Calculated properties

crystal & symmetry & theory & result \\
\hline
trigonal UBe$_{14}$C$_8$ & #164 & r²SCAN & TDDFT reflectance at 58.4 nm 36.2 %; TDDFT reflectance at 30.4 nm 1.39 %; absorption length at 58.4 nm (TDDFT) 8.9 nm; absorption length at 30.4 nm (TDDFT) 31.5 nm \\
hexagonal Li$_{3}$P & P6$_{3}$/mmc & LDA & TDDFT reflectance at 58.4 nm 2.6 %; TDDFT reflectance at 30.4 nm 0.04 %; absorption length at 58.4 nm (TDDFT) 54.2 nm; absorption length at 30.4 nm (TDDFT) 709.6 nm; absorption length ratio L$_{abs}$(30.4 nm)/L$_{abs}$(58.4 nm) 13.1 \\
WB & Pnma & r²SCAN & TDDFT reflectance at 58.4 nm 45.7 %; TDDFT reflectance at 30.4 nm 0.40 %; absorption length at 58.4 nm (TDDFT) 5.5 nm; absorption length at 30.4 nm (TDDFT) 19.1 nm \\
orthorhombic LiRbS & Pnma & r²SCAN & TDDFT reflectance at 58.4 nm 3.1 %; TDDFT reflectance at 30.4 nm 0.28 %; absorption length at 58.4 nm (TDDFT) 14.7 nm; absorption length at 30.4 nm (TDDFT) 78.1 nm; absorption length ratio L$_{abs}$(30.4 nm)/L$_{abs}$(58.4 nm) 5.3 \\
orthorhombic Ru$_{2}$Si & Pnma & r²SCAN & TDDFT reflectance at 58.4 nm 25.5 %; TDDFT reflectance at 30.4 nm 1.08 %; absorption length at 58.4 nm (TDDFT) 6.0 nm; absorption length at 30.4 nm (TDDFT) 20.3 nm \\
cubic GeSi$_{2}$N$_{4}$ & Fd-3m & LDA & TDDFT reflectance at 58.4 nm 42.1 %; TDDFT reflectance at 30.4 nm 1.44 %; absorption length at 58.4 nm (TDDFT) 5.6 nm; absorption length at 30.4 nm (TDDFT) 25.2 nm \\
orthorhombic CsI$_{3}$ & Pnma & r²SCAN & TDDFT reflectance at 58.4 nm 4.3 %; TDDFT reflectance at 30.4 nm 0.08 %; absorption length at 58.4 nm (TDDFT) 19.9 nm; absorption length at 30.4 nm (TDDFT) 214.0 nm; absorption length ratio L$_{abs}$(30.4 nm)/L$_{abs}$(58.4 nm) 10.8 \\
orthorhombic PtIrB & Fddd & LDA & TDDFT reflectance at 58.4 nm 26.9 %; TDDFT reflectance at 30.4 nm 2.61 %; absorption length at 58.4 nm (TDDFT) 4.8 nm; absorption length at 30.4 nm (TDDFT) 12.4 nm \\
orthorhombic Al$_{2}$BeO$_{4}$ & Pnma & r²SCAN & TDDFT reflectance at 58.4 nm 29.6 %; TDDFT reflectance at 30.4 nm 1.2 %; absorption length at 58.4 nm (TDDFT) 4.5 nm; absorption length at 30.4 nm (TDDFT) 20.8 nm \\
LiAl4B3 & P-3m1 & r²SCAN & TDDFT reflectance at 58.4 nm 7.2 %; TDDFT reflectance at 30.4 nm 0.25 %; absorption length at 58.4 nm (TDDFT) 47.8 nm; absorption length at 30.4 nm (TDDFT) 175.7 nm \\
hexagonal AlMgAc$_{3}$S$_{7}$ & P6$_{3}$ & r²SCAN & TDDFT reflectance at 58.4 nm 7.9 %; TDDFT reflectance at 30.4 nm 0.37 %; absorption length at 58.4 nm (TDDFT) 10.5 nm; absorption length at 30.4 nm (TDDFT) 142.7 nm; absorption length ratio L$_{abs}$(30.4 nm)/L$_{abs}$(58.4 nm) 13.6 \\
Re8RuAl2Si3 & P4/mmm & r²SCAN & TDDFT reflectance at 58.4 nm 38.6 %; TDDFT reflectance at 30.4 nm 0.43 %; absorption length at 58.4 nm (TDDFT) 5.7 nm; absorption length at 30.4 nm (TDDFT) 37.8 nm \\
cubic perovskite MgCsCl$_{3}$ & - & LDA & TDDFT reflectance at 58.4 nm 13.6 %; TDDFT reflectance at 30.4 nm 0.38 %; absorption length at 58.4 nm (TDDFT) 10.1 nm; absorption length at 30.4 nm (TDDFT) 165.0 nm \\
hexagonal Al$_{4}$Ba$_{3}$Si & P6$_{3}$mc & r²SCAN & TDDFT reflectance at 58.4 nm 2.5 %; TDDFT reflectance at 30.4 nm 0.34 %; absorption length at 58.4 nm (TDDFT) 16.7 nm; absorption length at 30.4 nm (TDDFT) 96.7 nm \\
cubic Ir$_{6}$RhOs & Fm-3m & LDA & TDDFT reflectance at 58.4 nm 31.1 %; TDDFT reflectance at 30.4 nm 2.38 %; absorption length at 58.4 nm (TDDFT) 3.5 nm; absorption length at 30.4 nm (TDDFT) 13.8 nm \\
orthorhombic Ir$_{2}$Tc & Cmcm & r²SCAN & TDDFT reflectance at 58.4 nm 36.6 %; TDDFT reflectance at 30.4 nm 1.33 %; absorption length at 58.4 nm (TDDFT) 3.5 nm; absorption length at 30.4 nm (TDDFT) 14.5 nm \\
tetragonal ordered K$_{0.5}$Li$_{0.5}$AlS$_{2}$ & I-4 & r²SCAN & TDDFT reflectance at 58.4 nm 5.0 %; TDDFT reflectance at 30.4 nm 0.28 %; absorption length at 58.4 nm (TDDFT) 19.9 nm; absorption length at 30.4 nm (TDDFT) 149.2 nm; absorption length ratio L$_{abs}$(30.4 nm)/L$_{abs}$(58.4 nm) 7.5 \\
MoCoB & Pnma & r²SCAN & TDDFT reflectance at 58.4 nm 28.0 %; TDDFT reflectance at 30.4 nm 2.15 %; absorption length at 58.4 nm (TDDFT) 5.9 nm; absorption length at 30.4 nm (TDDFT) 9.3 nm \\